DFT results

| Compound | Symmetry | System | Method | Result |
|---|---|---|---|---|
| cubic Na$_{2}$S | - | +3% biaxial strain in the (110) plane, other dimensions held | DFT (PBEsol) | strain-induced change in total energy 7.718 meV atom⁻¹; average in-plane normal stress (+ tensile, − compressive) 1.861 GPa |
| ZrTiC$_{2}$ | P4/mmm, No. 123 | - | PET-OMAD-S (machine-learned potential) | v$_{t}$ (polycrystal) 4.945 km s⁻¹; Debye temperature Θ$_{D}$ from the average sound velocity 724.6 K |